DFT results

indium-doped AlN, rocksalt phase, doping level 8.33% of cation sites, fully relaxed Al₄₄In₄N₄₈ supercell, one special quasi-random structure / DFT (r2SCAN) (remark: the same calculation in r2SCAN+rVV10 missed its lab check) / energy above the wurtzite phase 449.2 meV per formula unit
the reaction CCN* → C2* + N* on Al-terminated θ-CuAl2(001) / harmonic transition-state theory on rev-vdW-DF2 (remark: this method missed its lab check on barriers) / log10(kf/s⁻¹) at 200 °C -5.6 / log10(kf/s⁻¹) at 300 °C -2.4 / log10(kf/s⁻¹) at 400 °C -0.1 / log10 kb (s⁻¹ per site, unit coverages) at 300 °C -3.6
gas-phase reaction GaCl2(OSiMe3) → GaCl2 + OSiMe3 / a collision-limit estimate on CCSD(T)//PBE0-D3(BJ) (remark: not checked against measurements) / log10 of an upper bound on the high-pressure rate constant in s⁻¹ at 200 °C -29.8 / log10 of an upper bound on the high-pressure rate constant in s⁻¹ at 300 °C -21.1 / log10 of an upper bound on the high-pressure rate constant in s⁻¹ at 400 °C -15.0
pseudomorphic Ta/ZrN(100) with a clean substrate surface / RPBE (remark: the same calculation in r2SCAN+rVV10 missed its lab check on wetting) / differential formation energy per atom of monolayer 1, unstrained bulk metal reference (wetting if negative) 1.43 eV / ΔE per atom for adding monolayer 2 from unstrained bulk metal -0.34 eV / ΔE per atom for adding monolayer 3 from unstrained bulk metal -0.24 eV / energy per unit area to cover the bare substrate with one monolayer taken from the bulk metal 2.19 J m-2 / Eb(1 ML) = (E_slab + N E_atom − EML/slab)/N 6.05 eV
mono-H-terminated Si(111), one H per top-layer Si, etch step (*Si)GeHCl2 → *SiCl + GeHCl(g) (GeHCl leaving), 1.15 nm² surface cell / transition-state theory on rev-vdW-DF2//r²SCAN+rVV10 (remark: r2SCAN+rVV10 missed its lab check on barriers; the products lie above the transition state) / log10 of the rate constant for crossing the barrier (in s⁻¹) at 25 °C -5.9 / log10 of the rate constant for crossing the barrier (in s⁻¹) at 250 °C 2.2 / log10 of the rate constant for crossing the barrier (in s⁻¹) at 600 °C 6.5
amorphous HfO2 with 6.7 OH per nm², etch step HCl(g) → Cl (on 1 Hf) + H (on 1 O) (HCl splitting its H-Cl bond, starting over Hf and O), 1.19 nm² cell / HSE06-D3(BJ)//r²SCAN+rVV10 (remark: not checked against measurements; one patch of a glass that a learned potential made) / reactant adsorption energy before reaction (negative means binding) -0.46 eV / energy of reaction, separated reactants to product -1.20 eV
Mo(110) (clean surface), H2 adsorbed on a full inhibitor layer of pyrrole (bound by pyrrole → C4H4N* + ½ H2; 4.6 per nm²), 1.54 nm² supercell / transition-state theory on rev-vdW-DF2//r²SCAN+rVV10 (remark: r2SCAN+rVV10 missed its lab check on layers' densities and losses) / log10 of the first-order rate constant for molecular desorption in s⁻¹ at 150 °C 12.9 / log10 of the first-order rate constant for molecular desorption in s⁻¹ at 250 °C 12.9 / log10 of the first-order rate constant for molecular desorption in s⁻¹ at 350 °C 12.9 / log10 of the first-order rate constant for molecular desorption in s⁻¹ at 450 °C 12.8
amorphous gallium zinc oxide with an atomic Ga:Zn ratio of 2:1, Ga atom (bonded to 4 O and 1 H; to 5 O without the defect; 1.79 Å from the defect) at an O vacancy holding one H (charge +1; as H on metal; the missing O was bonded to 3 Ga; nearest metals Ga at 1.8 Å, Ga at 2.0 Å, Ga at 2.3 Å, Zn at 3.2 Å and Ga at 3.3 Å) / DFT (r2SCAN) (remark: such values missed their lab check; a learned potential made the glass) / ⁷¹Ga quadrupolar coupling constant C_Q 18.1 MHz / η (EFG) 0.33
unsupported (111) nanosheet comprising 5 cationic layers of m-ZrO₂ (P21/c), 2-by-1 cell, both faces clean / r²SCAN+rVV10 (remark: not checked against measurements) / effective CN in cation plane 1, numbered from the surface inward and averaged over both faces 5.5 / effective CN in cation plane 2, numbered from the surface inward and averaged over both faces 6.7 / effective CN in cation plane 3, numbered from the surface inward and averaged over both faces 6.7
AlRu (space group Pm-3m), aluminum vacancy (VAl) / DFT (r2SCAN) (remark: this method missed its lab check on diffusion in compounds; its lowest form is Ru vacancy plus Ru on Al's site; uses lower magnetic states in which it wasn't relaxed) / diffusion barrier 2.70 eV / activation enthalpy of diffusion, ΔHf + ΔHm, at stoichiometry and 300 °C 5.21 eV / activated-state energy for the defect jump, measured from the unreconstructed structure 1.85 eV
4H-SiC, hydrogen-silicon pair (Hᵢ–Si(C)), 4H polytype, charge state -1, point group Cs / PBEsol at r²SCAN's lattice / length of the shortest H–Si bond at the defect center 1.584 Å
gaseous GaHI2⁺, doublet, cation of: hydridodiiodogallium / ωB97X-D3(BJ) / zero-point vibrational energy 0.226 eV
amorphous Ga-Zn oxide (Ga:Zn = 1:5), Zn atom (neighbours O at 1.92, 1.95, 1.95 and 2.18 Å; nearest metal Zn at 2.84 Å; 3.42 Å from the defect) at an O vacancy (charge +2; the missing O was bonded to 4 Zn; nearest metals Zn at 2.3 Å, Zn at 2.7 Å, Zn at 2.8 Å, Zn at 3.4 Å and Zn at 3.7 Å) / DFT (r2SCAN) (remark: not checked against measurements; a learned potential made the glass; without the cell's charged background, about 0.2 eV higher per unit of positive charge; with the core hole its sign may differ) / initial-state Zn 1s core-level binding energy shift relative to the Zn average in the defect-free film -0.12 eV / initial-state chemical shift of the Zn 1s XPS binding energy from the same atom's defect-free value -1.24 eV
wurtzite AlN with substitutional Mg (8.33% of cations) and substitutional O (8.33% of anions), fully relaxed, single Al₄₄Mg₄N₄₄O₄ SQS, single domain / DFT (LDA) (remark: not checked against measurements) / 33 component of the piezoelectric stress tensor e 1.74 C/m² / 31 component of the piezoelectric stress tensor e -0.69 C/m² / 15 component of the piezoelectric stress tensor e -0.37 C/m² / thin-film piezoelectric stress constant e31,f (clamped) -1.28 C/m²
defect-free O site near the all-amorphous interface of HfO₂ on In₂O₃, 1.0 Å into the amorphous HfO2 from interface 1, total charge +1, reaction: O-H → H on another O, sought towards the channel's middle / DFT (r2SCAN) (remark: one path at one site in one model; the start is hardly a minimum; not checked against measurements) / forward energy barrier 0.01 eV / ΔE = E_final − E_initial -0.55 eV
W(CO)6 adsorbed on TiN(111), with a full layer of NH in the places of the next N, coverage 1.08 per nm², intact / r²SCAN+rVV10 (remark: not checked against measurements; an idealized termination) / adsorbate binding energy Eb (more negative = stronger binding) -0.47 eV
the asymmetric 51.7° grain boundary (6 -8 5)/(2 0 -1) (Σ25) in fluorite NiSi2 / DFT (r2SCAN) / V_exc per unit area 0.34 Å / minimum Si-Si distance 2.33 Å / nearest-neighbor Si-Ni distance (shortest) 2.19 Å / minimum Ni-Ni distance 2.49 Å
thermal ALD cycle RuCl₄ / purge / CH₃CH(CH₃)OH / purge for Ru on Ru(0001), doses: 10 Pa for 2 s then 100 Pa for 10 s, with 5 s purges / a mean-field microkinetic model on r²SCAN+rVV10//rev-vdW-DF2 (worse than guessing on published processes) (remark: this model missed its lab check; the precursor may be bound too weakly, as this method favours another spin; unlimited, CVD-like growth from an endless supply of gas) / net growth per cycle of ruthenium at a deposition temperature of 300 °C 0.80 atoms/nm²
W(110) (clean surface), reaction HfCl4 → HfCl3* + Cl* at a full inhibitor layer of CF3COOH (bound by CF3COOH → C2OF3* + O* + ½ H2; 3.4 per nm²), in-plane cell area 1.48 nm², pressure of the gas 10 Pa / transition-state theory on r²SCAN+rVV10 (remark: not checked against measurements; from a constrained structure, not a true saddle; with estimated vibrations) / activation energy for reaction out of the adsorbed state from the Arrhenius equation at 250 °C 0.05 eV / log₁₀ of the Arrhenius prefactor for the surface reaction starting from the adsorbed state, in s⁻¹, at 250 °C 13.1 / log10 of the first-order rate constant for reaction of the adsorbed species, in s⁻¹, at 250 °C 12.6 / log10(k_−1/s⁻¹) for the reverse step at 250 °C 6.8 / log10 of forward reaction events per site per second at 250 °C, disregarding the reverse reaction 4.1
neutral He atom interacting with a neutral Si atom in vacuum, classical trajectories on the repulsive branch of the lowest potential curve found, at the stated c.m. energy / scalar-relativistic MP2 (remark: not checked against measurements) / transport cross section at 100 eV 1.11 Å² / transport cross section at 300 eV 0.485 Å² / transport cross section at 1000 eV 0.144 Å² / transport cross section at 3000 eV 0.0414 Å²
amorphous Si₃N₄ film surface with NH₂ and NH site densities of 4.3 and 4.3 nm⁻², respectively, HfCl4 adsorbed on a full inhibitor layer of HCOOH (bound by HCOOH + NH2* → CHO2* + NH3; 4.3 per nm²), 1.16 nm² supercell / transition-state theory on HSE06-D3(BJ)//r²SCAN+rVV10 (remark: not checked against measurements; one patch of a glass that a learned potential made; the slab has a lower form; with estimated vibrations) / Arrhenius parameter Ea of molecular desorption at 250 °C 1.68 eV / log10 of the first-order rate constant for molecular desorption in s⁻¹ at 150 °C -2.9 / log10 of the first-order rate constant for molecular desorption in s⁻¹ at 250 °C 0.9 / log10 of the first-order rate constant for molecular desorption in s⁻¹ at 350 °C 3.5
a-SiO₂ (4.1 OH/nm²), reaction O-H* + MoCl5 → O-MoCl4* + HCl at a full inhibitor layer of butylphosphonic acid (bound by BuPO3H2 + OH* → PC4H10O3* + H2O; 3.4 per nm²), 1.45 nm² supercell / rev-vdW-DF2//r²SCAN+rVV10 (remark: not checked against measurements; one patch of a glass that a learned potential made; the slab has a lower form) / energy of the separated products relative to the separated reactants 0.78 eV
gas-phase dissociative electron attachment e⁻ + InMe2(iPr) → InMe2⁻ + iPr / r²SCAN-D4//ωB97X-D3(BJ) (remark: not checked against measurements) / thermochemical threshold at 0 K 0.78 eV
Al⁺ + SH + 2e⁻ product channel in the electron ionization of gas-phase Al(SH) / PBE0-D3(BJ)//ωB97X-D3(BJ) (remark: not checked against measurements) / thermochemical threshold at 0 K 9.91 eV